LDA predicts that IrRu7 (Cmm2) has a computed bandgap of 0.00 eV.
r2SCAN-L gives CoZrAs (F-43m) (biaxially strained by +1.2% in the (001) plane) a computed bandgap of 1.23 eV.
TM gives AgBS2 (C2/m) (constrained to the AgBSe2 lattice) an average DOS within approximately ±0.2 eV of the Fermi level of 0.445 states/eV per atom.
PBEsol predicts that CuPdHfGe2 (I-4m2) has a bulk modulus of 153 GPa.
r2SCAN predicts that Pd3In (Pm-3m) has an average DOS within approximately ±0.2 eV of the Fermi level of 0.756 states/eV per atom, an avg. Fermi velocity vF of 3.696 10⁵ m/s, a G_VRH of 43.23 GPa, an E_VRH of 119.1 GPa, an elastic stiffness c11 of 189.8 GPa and an elastic stiffness c12 of 147.4 GPa.
PBEsol predicts that ordered K0.5Li0.5F (C2/m) has a volume per atom of 14.3 Å^3/atom.
PBEsol predicts that Mn3N (P6322) (remark: not the ground state) has an average DOS within approximately ±0.2 eV of the Fermi level of 1.260 states/eV per atom, a near-EF spin polarization of 17.88 % and a maximum local spin moment of 0.774 Bohr magnetons.
PBEsol gives Bi3Cd2Ca2K4Sb (Fmm2) a formation enthalpy of -0.58 eV per atom.
HSE06 predicts that ordered Mg1.5Zn0.5SiO4 (Cm) (+1% uniaxial strain parallel to [001]) has a computed bandgap of 5.60 eV.
AM05 gives Co3V2 (I4/mmm) an average DOS within approximately ±0.2 eV of the Fermi level of 0.975 states/eV per atom, a near-EF spin polarization of -18.17 % and a maximum local spin moment of 1.107 Bohr magnetons.
MACE-MPA-0 (machine-learned potential) gives Mg2CaTe3 (Immm) a volume per atom of 28.8 Å^3/atom.
PBEsol predicts that SnMgPb2S4 (P2/m) (remark: without LO-TO splitting) has a highest phonon wavenumber at q = 0 (without LO–TO splitting) of 242 cm^-1.
r2SCAN predicts that In2TlK3I6 (Cm) has a volume per atom of 44.4 Å^3/atom.
mBEEF gives Al4Ga3P3As4 (R3m) a computed bandgap of 1.64 eV.
MS-PBEl gives Sc2GeO (P63/mmc) a volume per atom of 15.3 Å^3/atom.
PET-OMAD-S (machine-learned potential) predicts that TiSiC2 (P3m1) (P = 9 GPa) has a mean phonon thermal conductivity κph at a temperature of 300 K of 56.26 W/mK, a lattice thermal conductivity κ⊥ (normal to c) at 300 K of 68.87 W/mK, a c-axis κ_lat at 300 K of 31.05 W/mK and a directionally averaged lattice thermal conductivity at 300 K without isotope scattering of 58.89 W/mK.
MS0 gives L21 Co2FeGe an average DOS within approximately ±0.2 eV of the Fermi level of 0.246 states/eV per atom, an avg. Fermi velocity vF of 6.522 10⁵ m/s, a near-EF spin polarization of 27.11 % and a maximum local spin moment of 3.046 Bohr magnetons.
WC gives ordered In0.25Ga0.75Sb (Pmm2) a computed bandgap of 0.00 eV. Experiment gives In0.25Ga0.75Sb (alloy, F-43m) a band gap of 0.5 eV (polycrystal, 300 K, electrical and optical).
PET-OMAD-S (machine-learned potential) gives AgSrSeCl (P4/nmm) (remark: without LO-TO splitting) a highest phonon wavenumber at q = 0 (without LO–TO splitting) of 253 cm^-1.
HSE06 gives AgAuZr2 (I4/mmm) (constrained to the Zr2AuZn lattice) a computed bandgap of 0.00 eV.
HISS+SOC predicts that La2C2P4ClF (Pm) has a computed bandgap of 0.56 eV.
PET-OMAD-S+D3(BJ) (machine-learned potential) predicts that BaAgSeF (P4/nmm) (remark: without LO-TO splitting) has a highest phonon wavenumber at q = 0 (without LO–TO splitting) of 268 cm^-1.
PBEsol predicts that Mg4SrK (F-43m) has a G_VRH of 12.50 GPa, an E_VRH of 31.64 GPa, an elastic stiffness c11 of 36.74 GPa, an elastic stiffness c12 of 15.35 GPa, an elastic stiffness c44 of 13.87 GPa and a Poisson's ratio νH in the Hill approximation of 0.265.
HSEsol predicts that ordered Cs0.5Na0.5LiTe (P4mm) has a computed minimum direct band gap of 2.595 eV.
r2SCAN gives In2Ba3O6 (I4/mmm) (+1.5% [110]/[001] shear strain) a computed minimum direct band gap of 1.957 eV.
r2SCAN gives Ge13C (I-4m2) (+2% biaxial strain in the (001) plane, other dimensions held) (remark: without LO-TO splitting) a highest phonon wavenumber at q = 0 (without LO–TO splitting) of 443 cm^-1.
PET-MAD-S 1.6 (machine-learned potential) predicts that AgAuCs4As2 (C2/m) has a G_VRH of 7.71 GPa, an E_VRH of 20.18 GPa, a Poisson's ratio νH in the Hill approximation of 0.308, a longitudinal sound speed in the polycrystalline material of 2.234 km s⁻¹, a shear sound speed (polycrystalline) of 1.177 km s⁻¹ and a Debye temperature ΘD from the average sound velocity of 117.8 K.
r2SCAN gives MgPdF6 (Fm-3m) (remark: doubtful) a direction-averaged hole mass mh (harmonic mean) of 3.182 m_e.
vdW-DF-C09 gives Ti6AlSb2 (P-62m) an average DOS within approximately ±0.2 eV of the Fermi level of 0.484 states/eV per atom.
SevenNet-0 (machine-learned potential) gives InSbF6 (C2/m) a formation enthalpy of -2.37 eV per atom.
r2SCAN gives ZrHf2S6 (Cm) (+1% uniaxial strain parallel to [100]) a maximum first-shell bond length around sulfur of 2.642 Å and an avg. transverse strain εT of -0.461 %.
r2SCAN predicts that Au6Nb2Ta (R-3m) (P = 6 GPa) has a volume per atom of 16.7 Å^3/atom.